Compound & System & Method & Remark & Result \\
\hline
non-polar orthorhombic (Pbcn) Hf0.5Zr0.5O2 with La on 6.25% of the cation sites and Cl on 3.12% of the anion sites & stress-free, one quasi-random Hf15Zr15La2O62Cl2 cell & r2SCAN+rVV10 & - & average AIM (Bader) charge of La 2.17 e; average AIM (Bader) charge of Hf 2.73 e; average AIM (Bader) charge of Zr 2.68 e; average AIM (Bader) charge of Cl -0.72 e; average AIM (Bader) charge of O -1.35 e \\
La/Mo co-substituted Pca2₁ ZrO$_{2}$ (La on 12.5% of cation sites, Mo on 6.25% of cation sites) & fully relaxed, single Zr$_{26}$La$_{4}$Mo$_{2}$O$_{64}$ SQS & r2SCAN+rVV10 & - & average AIM (Bader) charge of La 2.16 e; average AIM (Bader) charge of Zr 2.68 e; average AIM (Bader) charge of Mo 2.83 e; average AIM (Bader) charge of O -1.31 e \\
vacancy-compensated La-doped Pca2₁ ZrO$_{2}$, La on 12.5% of cation sites and vacancies on 3.12% of O sites & +2% biaxial strain relative to the polar phase's (001) plane, lowest-energy orientation for this phase, one Zr$_{28}$La$_{4}$O$_{62}$ SQS cell & r2SCAN+rVV10 & the best-oriented polar phase is strongly distorted & average AIM (Bader) charge of La 2.16 e; average AIM (Bader) charge of Zr 2.68 e; average AIM (Bader) charge of O -1.35 e \\
antipolar orthorhombic (Pbca) ZrO2 with La on 6.25% of the cation sites and F on 3.12% of the anion sites & stress-free, one quasi-random Zr30La2O62F2 cell & r2SCAN+rVV10 & - & average AIM (Bader) charge of La 2.17 e; average AIM (Bader) charge of Zr 2.69 e; average AIM (Bader) charge of O -1.34 e; average AIM (Bader) charge of F -0.81 e \\